According to r2SCAN, Sn at the bcc Mo Σ17 (530)[001] symmetric tilt grain boundary (1 solute atom per 0.87 nm²) (remark: this method missed its lab check) has a segregation energy from a substitutional site in bulk Mo (negative if bound) (most stable site) of -0.76 eV.